Simulation summary

compound	symmetry	case	method	remark	result
F-covered Mo(110) at a coverage of 14.3 F atoms/nm², starting from the clean surface	-	reaction 1/2 F2(g) → F(surface), 0.84 nm² cell	rev-vdW-DF2//r²SCAN+rVV10	r2SCAN+rVV10 missed its lab check	ΔE_r averaged over coverage from 0 to this value -3.95 eV; average reaction energy from 10.7 per nm² to this coverage -3.76 eV
an isolated pair of neutral Cr and Rb atoms	-	lowest electronic state found, head-on collision, by centre-of-mass energy	scalar-relativistic MP2	not checked against measurements; less sure, as one determinant describes the pair poorly	minimum approach distance at an energy of 1 eV 2.320 Å; minimum approach distance at an energy of 100 eV 1.046 Å
SiO2/Si3N4	-	N atom (bonded to 3 Si at 1.69 to 1.75 Å; 2.7 Å from the defect's centre; 6.5 Å into the amorphous Si3N4 from the interface) at an N vacancy (charge -2; spin moment 1 μB; 4.6 Å into the amorphous Si3N4 from the interface) in a stack	PBEsol ΔSCF on HSE06 geometries	atoms' shifts narrowly missed their lab check; one small model of the interface; atoms move off their sites	N 1s core-level shift in the initial-state approximation, with respect to the same atom in the absence of the defect -1.03 eV; core-hole screening contribution to the N 1s shift with respect to the same atom in the absence of the defect 0.03 eV
near-interface Si dangling bond with three O back-bonds at SiO2/Si-strained Si0.75Ge0.25(001)	-	3.6 Å into the amorphous SiO2 from interface 2, total charge 0, reaction: Si-H + H′2 → Si-H′ + HH′	HISS	one path at one site in one model; the same calculation in HSE06 missed its lab check	E_IS − [E(neutral passivated site) + E(H2, gas)] 0.33 eV; transition-state energy relative to the isolated neutral passivated site and gas-phase H2 2.85 eV; energy of the final state with respect to the neutral passivated site alone and a free H2 molecule 0.00 eV
GaAs	F-43m	in shear on (001) along [100], other stresses relaxed	r²SCAN	-	relative volume change at 1.4% shear strain 0.0 %; relative volume change at 3.5% shear strain 0.0 %; relative volume change at 7% shear strain 0.1 %; relative volume change at 10.5% shear strain 0.3 %; relative volume change at 14% shear strain 0.4 %; relative volume change at 17.5% shear strain 0.8 %
CaSi	Cmcm	Ca_Si-V_Si pair	PBEsol + transition-state theory with r²SCAN vibrations	the same calculation in r2SCAN missed its lab check on diffusion in compounds	log10(D_defect,c / cm² s⁻¹) at 300 °C -15.9
clean (0001) facet of Ru	-	reaction Ru(chd)(CO)3 → C9H7O3Ru* + H* (by C-H scission; Ru(chd)(CO)3 = tricarbonyl(1,3-cyclohexadiene)ruthenium) at a full inhibitor layer of 3-hexyne (bound by hexyne → C6H9* + ½ H2; 3.2 per nm²), 1.57 nm² cell, gas at 10 Pa	transition-state theory on optB88-vdW//r²SCAN+rVV10	not checked against measurements; a product has no bond to the surface, and might desorb; an unconfirmed saddle; assumes that the H is carried off; the inhibitors move aside, over an unknown barrier; with estimated vibrations	log10 of the net rate per site in s⁻¹ at 150 °C, ignoring competing reactions -21.3; log10 of the net rate per site in s⁻¹ at 250 °C, ignoring competing reactions -18.0; log10 of the net rate per site in s⁻¹ at 350 °C, ignoring competing reactions -15.7
gaseous SiHBr3	-	name: tribromosilane	PBE0-D3(BJ)//ωB97X-D3(BJ)	-	VIE 10.37 eV; ionization energy (adiabatic) 10.15 eV
WOCl4 adsorbed on bare NiSi(010), in the setting Pnma, whose b is the shortest axis	-	coverage 0.89 per nm², intact	r²SCAN+rVV10	the thin slab distorts; the surface is metastable, as it has a lower form; at best metastable, as a reacted form is lower in r2SCAN+rVV10	largest W-O bond length change upon adsorption 0.152 Å
polar Pca2₁ phase of Hf0.5Zr0.5O2 with 6.25 cat.% Ti	-	(001) film at 0% biaxial strain, one quasi-random Hf15Zr15Ti2O64 cell, single domain, axis 1 the long one and 3 along the polarization as counted from fluorite	r²SCAN	not checked against measurements	33 component of the piezoelectric stress tensor e -1.86 C m⁻²; 31 component of the piezoelectric stress tensor e -3.11 C m⁻²; 32 component of the piezoelectric stress tensor e -2.25 C m⁻²; 15 component of the piezoelectric stress tensor e -0.55 C m⁻²; 24 component of the piezoelectric stress tensor e 0.60 C m⁻²
amorphous indium gallium zinc oxide with an atomic ratio of In:Ga:Zn = 5:1:6	-	Ga atom (bonded to 4 O; 2.91 Å from the defect) at an O vacancy (charge +2; the missing O was bonded to 1 In, 1 Ga and 2 Zn; nearest metals In at 2.2 Å, Zn at 2.6 Å, Zn at 2.8 Å, Ga at 2.9 Å and Zn at 3.0 Å)	r²SCAN	not checked against measurements; a learned potential made the glass; the structure isn't a minimum in HSE06; without the cell's charged background, about 0.2 eV higher per unit of positive charge; with the core hole its sign may differ	Ga 1s binding energy shift in the initial-state approximation, relative to the Ga mean in the pristine film 0.01 eV; initial-state Ga 1s core-level shift (CLS) from the same atom's binding energy in the pristine structure 0.18 eV
clean Co(0001) single-crystal surface	-	ordered monolayer of the thiol C4H10S (R-SH → RS* + ½ H2, R = butyl)	BEEF-vdW on rev-vdW-DF2 geometries	this kind of calculation missed its lab check	grafting density giving the lowest per-molecule energy (of 3.81, 4.76 and 5.44) 5.44 molecules/nm²
amorphous indium gallium zinc oxide (In:Ga:Zn = 2:1:1 in atomic ratio) with interstitial oxygen	-	at a site where it rests at charge 0 as a peroxide ion, with O bonded to Ga at 2.01 Å, In at 2.18 Å, and O bonded to In at 2.20 Å, In at 2.21 Å, In at 2.60 Å	HISS	a learned potential made the glass; not checked against measurements, and a related check on crystals missed; a single hole may be bound too weakly; one site in one model	effective correlation energy U -0.20 eV
gaseous Co(thd)2	-	thd: 2,2,6,6-tetramethyl-3,5-heptanedionato	ωB97M-V//PBE0-D3(BJ)	-	ground-spin-state multiplicity 4
amorphous SiOCN with 11% H (modelled as Si40O40N18C10H14)	-	one CO molecule, at one cell's lowest site, centred 2.73 Å from the nearest atom of the undisturbed glass, closest contact O to H 2.47 Å	PBE0-D3(BJ) on r²SCAN+rVV10 geometries	not checked against measurements; the glass is a bond-switching model; for the intact gas, which may also react with the glass	E_sol (vs. free gas, < 0 if bound) -0.38 eV
amorphous Si3N4 (NH2: 4.3 nm⁻², NH: 4.3 nm⁻²)	-	C atom (bonded to 3 H and Al; one of 2 alike) of intact adsorbed AlMe2Cl, coverage 0.86 per nm²	HSE06 ΔSCF on r²SCAN+rVV10 geometries	not checked against measurements; one small patch, and a learned potential made the glass; the surface is metastable, as it has a lower form	chemical shift of the carbon 1s binding energy relative to carbon bound to 3 H and Al in vapour-phase dimethylaluminium chloride -2.84 eV
pair of neutral Zr and Pt atoms in vacuum	-	lowest electronic state found, classical scattering by the repulsive part of the potential, by centre-of-mass energy	scalar-relativistic LDA	not checked against measurements	σ_m at 100 eV 4.86 Å²; σ_m at 300 eV 3.30 Å²; σ_m at 1000 eV 1.96 Å²; σ_m at 3000 eV 1.09 Å²
(10-10)-oriented AlN whose outermost Al atoms each carry one NH2 and whose outermost N atoms each carry one H	-	Cl atom (in ClMoO2; bonded to Mo) of the adsorbed product of the step N-H* + MoO2Cl2 → N-MoO2Cl* + HCl, coverage 1.08 per nm²	PBEsol ΔSCF on r²SCAN+rVV10 geometries	its lab check passed, but had no case like this; the product may have lower forms	Cl 2p3/2 core-electron binding energy (CEBE) from the adsorbate-free substrate's vacuum level on a scale anchored to one measured line 202.60 eV
OSiO* → SiO* + O* on the Si-terminated CoSi2(111) surface	-	-	harmonic transition-state theory on rev-vdW-DF2	this method missed its lab check on barriers	base-10 logarithm of the forward reaction rate constant in s⁻¹ at 200 °C -0.8; base-10 logarithm of the forward reaction rate constant in s⁻¹ at 300 °C 1.7; base-10 logarithm of the forward reaction rate constant in s⁻¹ at 400 °C 3.5; log10 of the site-normalized backward rate constant in s⁻¹ at unit coverages, 300 °C 11.4
monoclinic HfO2	-	Ag interstitial defect (Ag_i), net spin 0 μB at charge +1 and 1 μB at charge 0	DD-r²SCAN	one charge is never the lowest (negative U); from an extrapolated curve; such barriers missed their lab check, and real ones can be far lower	classical thermal barrier for electron capture from the 1D configuration-coordinate model, starting charge state +1 0.00 eV; Marcus electron-capture barrier, q = +1 0.00 eV
atomic N adsorbed on Si-terminated hexagonal MoSi2(10-11)	-	-	optB88-vdW//rev-vdW-DF2	the same calculation in rev-vdW-DF2 missed its lab check	formation energy relative to NH3(g) and H2(g) 0.21 eV
Cl-terminated Si(100)-(2×1), one Cl per dimer atom	-	etch step Cl2(g) → Cl (held as an anion, near the surface but with no covalent bond to it) + Cl (on the site's own Si and its neighbour Ge), with the surface's Si-Ge (the named bond) parted (the first reaction of Cl2 near the Si-Ge dimer bond of (*Ge)2(*GeCl)SiCl; Ge in place of three of the site's Si neighbours), 1.18 nm² cell	rev-vdW-DF2//r²SCAN+rVV10	r2SCAN+rVV10 missed its lab check on barriers; another bond may react more easily	E(TS) − E(adsorbed state) 0.51 eV; energy of the TS referenced to the separated reactants 0.32 eV; E_a,rev 0.46 eV; max_(i<j) (E_j − E_i) along the reaction path 0.51 eV
InGaZnO4 (amorphous)	-	O vacancy (charge +1; the missing O was bonded to 1 In and 2 Ga; nearest metals Ga at 2.2 Å, In at 2.3 Å, Ga at 2.9 Å, In at 2.9 Å and Zn at 3.6 Å)	HSE06 on r²SCAN geometries	not checked against measurements; a learned potential made the glass; this form is never the stable one in HSE06	In, Ga and H hyperfine-induced ESR width (SD of the full spectrum about its centre) 199.6 mT; rms width of the whole ESR spectrum from In, Ga and H hyperfine coupling with the dominant nucleus omitted 51.2 mT; unpaired-spin participation ratio relative to the cell size (about 170 atoms) 0.047
a 4-atom Pd cluster on α-cristobalite SiO2(101) with 4.9 single silanols per nm²	-	unreacted with the surface	r²SCAN+rVV10	this method missed its lab check; may include a change of the surface itself; the flat form isn't level	energy of the heaped or upright form less the flat-lying form -1.53 eV